Computed values

According to PBEsol, In2AlN3 (indium aluminum nitride) (space group P-3m1) has an elastic constant C33 of 423.6 GPa, an elastic constant C44 of 110.8 GPa, a Poisson's ratio (Hill average) of 0.257, a longitudinal speed of sound in a polycrystal of 6.934 km/s, a transverse speed of sound in a polycrystal of 3.967 km/s and an elastic Debye temperature of 588.3 K.

According to PBEsol, Hf3ScB8 (hafnium scandium boride) (space group P6/mmm) has an elastic constant C33 of 469.8 GPa, an elastic constant C44 of 266.4 GPa, a highest zone-centre vibration of the computed cell of 836.2 cm⁻¹, an energy of mixing from HfB2 and ScB2 in the P6/mmm structure of -18.07 meV/atom, a Poisson's ratio (Hill average) of 0.121 and a longitudinal speed of sound in a polycrystal of 7.879 km/s.

According to PBEsol, W2NbCN2 (space group P-6m2) has an elastic constant C33 of 857.7 GPa, an elastic constant C44 of 230.4 GPa, a Drude plasma energy (mean over directions) of 4.610 eV, a Drude plasma energy (in the basal plane) of 4.726 eV, a Drude plasma energy (along c) of 4.368 eV and a resistivity times mean free path, ρλ (mean over directions) of 12.39 10⁻¹⁶ Ω m².

According to PBEsol, HgAlGaS4 (mercury aluminum gallium sulfide) (space group I-4) has an elastic constant C33 of 58.95 GPa, an elastic constant C44 of 33.26 GPa, a highest zone-centre vibration of the computed cell of 439.9 cm⁻¹, an energy of mixing from HgGa2S4 and HgAl2S4 in the I-4 structure of 0.445 meV/atom, a Poisson's ratio (Hill average) of 0.266 and a longitudinal speed of sound in a polycrystal of 3.977 km/s.